First-principles data

r2SCAN+rVV10 gives a C atom (bonded to 2 H and 2 C; one of 2 alike) of intact adsorbed trimethyl(pyrrolidino)silane on dried a-SiO2 with strained, exposed Si atoms and 1.4 free OH groups per nm² (adsorbed at an areal density of 0.69/nm²) (remark: one small patch, and a learned potential made the glass; the surface is metastable, as it has a lower form) an internuclear distance of the carbon-hydrogen bond of 1.09 Å, a shortest C–C bond length of 1.51 Å, a longest C–C bond of 1.54 Å and a perpendicular height above the outermost heavy atom of the adsorbate-free substrate of 0.6 Å.